r2SCAN predicts that CaIr2Ge2 (P4/nmm) has an electrons per atom (filled shells, Ir 5d) of 8.2, a band centre from the Fermi level (filled shells, Ir 5d) of -3.08 eV, an electrons per atom (filled shells, Ge 4s) of 1.5, a band centre from the Fermi level (filled shells, Ge 4s) of -9.55 eV, an electrons per atom (filled shells, Ge 4p) of 2.9 and a band centre from the Fermi level (filled shells, Ge 4p) of -4.18 eV.

r²SCAN+rVV10 predicts that C₁₀H₁₅AuClOP (#2) has a distance to the next valence band of 0.22 eV.

r²SCAN+U predicts that CsTiW₂O₈ (#12) has a mean electron mass of 1.70 m_e.

r2SCAN predicts that Ba₂Ag₄AuGa₃ (#115) has a plasma frequency of 4.02 eV, a rms Fermi velocity of 4.95 ×10⁵ m/s, a resistivity times mean free path of 16.5 ×10⁻¹⁶ Ω m², a lowest plasma frequency of 3.01 eV, a highest plasma frequency of 4.44 eV and a resistivity times mean free path along best axis of 13.4 ×10⁻¹⁶ Ω m².

r2SCAN predicts that LaY₂Ag₄Sn₄ (#71) has a resistivity times mean free path along worst axis of 58.1 ×10⁻¹⁶ Ω m².

r²SCAN+U predicts that Ba2FeSbO6 (Fm-3m) has a bulk modulus of 157 GPa.

r2SCAN gives Ta5GeB2 (I4/mcm) an electrons per atom (filled shells, Ta 5d) of 4.0, a band centre from the Fermi level (filled shells, Ta 5d) of -2.40 eV, an electrons per atom (filled shells, Ge 4s) of 1.2, a band centre from the Fermi level (filled shells, Ge 4s) of -9.84 eV, an electrons per atom (filled shells, Ge 4p) of 3.0 and a band centre from the Fermi level (filled shells, Ge 4p) of -3.80 eV.

r2SCAN gives Pt₂AuZn₅ (#139) a colour CIELAB (L*) of 89, a colour CIELAB (a*) of -4, a colour CIELAB (b*) of 22 and a colour CIELAB (C*) of 23.